Simulation summary

Ra3Au in R-3c
functional: DFT (PBEsol)
λep⟨(ħω)²⟩: 5 meV²
electron-phonon-coupling-weighted log-average phonon energy: 4.6 meV

SnP in I4mm
functional: DFT (PBEsol)
λep⟨(ħω)²⟩: 177 meV²
electron-phonon-coupling-weighted log-average phonon energy: 17.1 meV

HfAu4 in I4/m
functional: DFT (PBEsol)
λep⟨(ħω)²⟩: 21 meV²
electron-phonon-coupling-weighted log-average phonon energy: 8.9 meV

ZrCuGeAs in P4/nmm
functional: DFT (PBEsol)
λep⟨(ħω)²⟩: 70 meV²
electron-phonon-coupling-weighted log-average phonon energy: 20.7 meV

Pd4PtAlI2 in I4/mmm
functional: DFT (PBEsol)
λep⟨(ħω)²⟩: 26 meV²
electron-phonon-coupling-weighted log-average phonon energy: 8.9 meV

Li4Si2H in Cmmm
functional: DFT (PBEsol)
λep⟨(ħω)²⟩: 422 meV²
electron-phonon-coupling-weighted log-average phonon energy: 29.6 meV

CaGa2 in P63/mmc
functional: DFT (PBEsol)
λep⟨(ħω)²⟩: 44 meV²
electron-phonon-coupling-weighted log-average phonon energy: 16.0 meV